Calculated properties

Q: What does r²SCAN give for Ag$_2$GeSSe$_2$ (Cmc2$_1$) ((001) plane strained biaxially by -2.4%)?
A: The elastic strain energy is 7.013 meV per atom and the average in-plane stress (tensile positive) is -1.889 GPa.

Q: What does r2SCAN+D3(BJ) give for C$_{22}$H$_{14}$N$_2$O$_2$S (C2/c) ((100) plane strained biaxially by -0.8%)?
A: The elastic strain energy is 0.076 meV per atom and the average in-plane stress (tensile positive) is -0.151 GPa.

Task: estimate the MACE-MPA-0 (machine-learned potential) result for NbMo$_8$ (I4/mmm) ((001) plane strained biaxially by +1%).
Answer: elastic strain energy 5.711 meV per atom and average in-plane stress (tensile positive) 5.636 GPa

Q: What does SevenNet-l3i5 (machine-learned potential) give for NbRu$_3$ (I4/mmm) (uniaxially strained by -3.6% along [001], zero transverse strain)?
A: The elastic strain energy is 18.48 meV per atom and the stress along the uniaxial loading direction (positive for tension) is -11.38 GPa.

Q: What does CHGNet 0.3.0 (machine-learned potential) give for CrBi$_4$Te$_7$ (C2/m) ((010) plane strained biaxially by +0.8%)?
A: The elastic strain energy is 0.262 meV per atom and the average in-plane stress (tensile positive) is 0.157 GPa.

Q: What does MACE-MPA-0 (machine-learned potential) give for SrMn$_2$N$_3$ (Cmcm) ((010) plane strained biaxially by -0.75%)?
A: The elastic strain energy is 0.600 meV per atom and the average in-plane stress (tensile positive) is -0.942 GPa.

Q: What does PET-MAD-S 1.6 (machine-learned potential) give for InAl2 (P-3m1) (-2% biaxial strain in the (0001) plane)?
A: The elastic strain energy is 4.427 meV per atom and the average in-plane stress (tensile positive) is -1.968 GPa.

Q: What does r²SCAN give for beta-Li$_3$TaO$_4$ (C2/c) (uniaxially strained by +2% along [001], zero transverse strain)?
A: The elastic strain energy is 2.026 meV per atom and the stress along the uniaxial loading direction (positive for tension) is 4.229 GPa.

Q: What does MACE-MPA-0 (machine-learned potential) give for Zr5NiZn4 (P4/mmm) (+1.6% biaxial strain in the (001) plane, other dimensions held)?
A: The elastic strain energy is 6.541 meV per atom and the average in-plane stress (tensile positive) is 3.497 GPa.

Task: estimate the PET-OMAD-S (machine-learned potential) result for CuBSSe (Cc) ((100) plane strained biaxially by +0.8%).
Answer: elastic strain energy 1.306 meV per atom and average in-plane stress (tensile positive) 1.755 GPa

Q: What does SevenNet-l3i5 (machine-learned potential) give for Rb2MnBr4 (Fmmm) (-2% uniaxial strain along [001])?
A: The elastic strain energy is 1.205 meV per atom and the stress along the uniaxial loading direction (positive for tension) is -0.551 GPa.

Q: What does MACE-MPA-0 (machine-learned potential) give for Pt3CuGe6 (R-3m) (+3% uniaxial strain along [0001])?
A: The elastic strain energy is 6.202 meV per atom and the stress along the uniaxial loading direction (positive for tension) is 3.621 GPa.

Q: What does r²SCAN give for SrSn$_3$Ti$_4$O$_{12}$ (Amm2) (-1% uniaxial deformation along [010])?
A: The elastic strain energy is 0.526 meV per atom and the stress along the uniaxial loading direction (positive for tension) is -1.306 GPa.

Q: What does PET-OMat-S (machine-learned potential) give for Fe$_3$PtNi$_4$ (Pmmm) (uniaxially strained by +1% along [100], zero transverse strain)?
A: The elastic strain energy is 1.110 meV per atom and the stress along the uniaxial loading direction (positive for tension) is 2.991 GPa.

Q: What does rev-vdW-DF2 give for Nb$_2$CSe$_2$ (R-3m) ((0001) plane strained biaxially by -1%)?
A: The elastic strain energy is 3.158 meV per atom and the average in-plane stress (tensile positive) is -2.856 GPa.

Q: What does GGA-PBEsol give for CoRh$_3$Bi$_4$P$_4$ (P1) ((100) plane strained biaxially by -2%)?
A: The elastic strain energy is 12.55 meV per atom and the average in-plane stress (tensile positive) is -5.386 GPa.

Q: What does SevenNet-0 (machine-learned potential) give for Ca2OsBiO6 (R-3) (-3% biaxial strain in the (0001) plane)?
A: The elastic strain energy is 17.71 meV per atom and the average in-plane stress (tensile positive) is -6.758 GPa.

Q: What does GGA-PBEsol give for Tl$_4$SnSe$_8$ (R3m) (-2.25% uniaxial deformation along [0001])?
A: The elastic strain energy is 1.948 meV per atom and the stress along the uniaxial loading direction (positive for tension) is -0.933 GPa.

Task: estimate the PET-OMAD-S (machine-learned potential) result for Mn$_5$CoNi (R3m) ((0001) plane strained biaxially by -2%).
Answer: elastic strain energy 14.93 meV per atom and average in-plane stress (tensile positive) -12.29 GPa

Q: What does r²SCAN give for Ca3GeO (Imma) (+2.25% uniaxial strain along [010])?
A: The elastic strain energy is 3.773 meV per atom and the stress along the uniaxial loading direction (positive for tension) is 2.516 GPa.

Q: What does PET-OMAD-S (machine-learned potential) give for pyrochlore In$_2$Si$_2$O$_7$ (sheared by +3.6% between the [001] and [110] axes)?
A: The elastic strain energy is 3.121 meV per atom and the stress in shear is 2.879 GPa.

Q: What does SevenNet-0 (machine-learned potential) give for CrB2 (R-3m) (-2.4% biaxial strain in the (10-10) plane)?
A: The elastic strain energy is 11.21 meV per atom and the average in-plane stress (tensile positive) is -9.820 GPa.

Q: What does EAM (force field) give for Ti$_4$AgAl$_5$ (P4/mmm) (uniaxially strained by +2.4% along [001], zero transverse strain)?
A: The elastic strain energy is 1.884 meV per atom and the stress along the uniaxial loading direction (positive for tension) is 1.309 GPa.

Q: What does EAM (force field) give for Fe$_4$CoPd$_2$Ni (I4/mmm) ((001) plane strained biaxially by +2.4%)?
A: The elastic strain energy is 3.945 meV per atom and the average in-plane stress (tensile positive) is 1.725 GPa.